Computed values

Nb3TiO6 in R-3, #148; r2SCAN+U shifted to the HSE06 gap; ordinary index no at 589 nm (E ⊥ c): 3.64; real part of the refractive index for E ∥ c at 589 nm: 3.25
Cu2Pd2P in Ccc2, #37; DFT-r2SCAN; ρλ along the worst axis: 38.0 ×10⁻¹⁶ Ω m²